Calculated properties

At the r2SCAN level, Ir on Zn's site in wurtzite ZnO (P63mc) (net spin 2 μB at charge +1 and 3 μB at charge 0) (remark: one charge would lose its carrier to a band; one vibration describes it poorly; from an extrapolated curve; such values missed their lab check) shows a HR factor, q = 0, starting at the q = +1 geometry of 58.

At the r2SCAN level, the fluorine-hafnium pair (F_O–Hf_Si) in quartz (silica) (P3221, #154) (N↑ − N↓ equivalent to 0 μB at q = +1 and 1 μB at q = 0, higher-lying local minimum at q = 0) (remark: it has rearranged away from the named sites; one charge is never the lowest (negative U); one vibration describes it poorly; such values missed their lab check) shows a HR factor, q = +1, starting at the q = 0 geometry of 80, a ħΩ (charge +1, +1/0 configuration coordinate) of 20 meV, a ħΩ (charge 0, +1/0 configuration coordinate) of 14 meV and a PL FWHM (0 K, hole capture, initial charge 0) of 0.51 eV.